Computed values

r2SCAN+rVV10 run on InAlSn₃N₄ [P3m1] (remark: the magnetic order is undecided) finished: largest atomic moment = 0.29 μB, magnetisation = 0.04 T, size of the spin polarisation at Fermi level = 39 %, lead of parallel spins over the best other order = 0.0 meV per magnetic atom
r2SCAN+rVV10 run on CoC₄ [P3̄m1] (remark: the magnetic order is undecided) finished: net magnetic moment = 0.24 μB per atom
r2SCAN+rVV10 run on Bi₂IrVTe₆ [Pm] finished: largest atomic moment = 2.15 μB, magnetisation = 0.00 T, size of the spin polarisation at Fermi level = 0.00 %, lead of parallel spins over the best other order = -23 meV per magnetic atom
r2SCAN+D4 run on GeSb₄Te₄ [P3̄m1] finished: formation energy = -0.07 eV per atom